DFT results

Compound, Space group, Case, Theory, Remark, Surface energy σ [J/m2]
Ag5Cu3, R3m, "(11-20) surface, 4.2 Å film", EAM (force field), -, 1.1
Ti3Ga, Pmmn, "(001) surface, 10.2 Å film", HISS, doubtful: it includes the strain energy of another functional's geometry, 2.2
La₃N₆V₂, I4/mmm, "(101) face, 3.8 Å film", DFT (PBEsol), -, 1.3
Ba8Ca, I4/mmm, "(101) surface, 11.2 Å film", MS-B86bl, doubtful: it includes the strain energy of another functional's geometry, 0.3
As₂K₅Rb, P3m1, "(112̄0) face, 8.7 Å film", HSEsol, doubtful: it includes the strain energy of another functional's geometry, 0.3
CMgN₂, I4̄2d, "(110) face, 6.3 Å film", DFT (r2SCAN), -, 0.4
CaCo₂P₂, P4/nmm, "(100) face, 15.4 Å film", DFT (LDA), doubtful: it includes the strain energy of another functional's geometry, 1.6
HfMnIrRh, F-43m, "(110) surface, 4.4 Å film", DFT (LDA), doubtful: it includes the strain energy of another functional's geometry, 2.5
Al₃Nb₅, I4/mcm, "(101) face, 9.1 Å film", PET-OMAD-S (machine-learned potential), -, 2.1
Y3IrO, Cmcm, "(100) surface, 3.7 Å film", DFT (PBEsol), -, 0.9
MoN₄WZn₂, P6̄m2, "(112̄0) face, 5.8 Å film", PET-OMat-S (machine-learned potential), -, 2.0
YScAuAg, P4mm, "(110) surface, 9.7 Å film", DFT (PBEsol), -, 1.2
AlAu₃In, P2₁/m, "(010) face, 8.5 Å film", DFT (LDA), doubtful: it includes the strain energy of another functional's geometry, 1.2
GeMg₂O₄, Fddd, "(001) face, 8.1 Å film", HISS, doubtful: it includes the strain energy of another functional's geometry, 1.2
Al₄As₄GaP, Imm2, "(100) face, 8.0 Å film", PET-MAD-S 1.6 (machine-learned potential), -, 0.8
Pb₅S₆Sn, P2/m, "(110) face, 10.8 Å film", DFT (r2SCAN), -, 0.4